Calculated properties

Formula  Symmetry  System  Theory  Unit-cell edge length a [Å]  Cell parameter along the c axis [Å]  Mean distance between the dopant and its 6 nearest neighbours [Å]  Relative change in mean atomic volume [%]
KTlO2  R-3m  Ga substituting for Tl, 1 in 13  DFT-r2SCAN  3.418  18.30  2.087  -1.817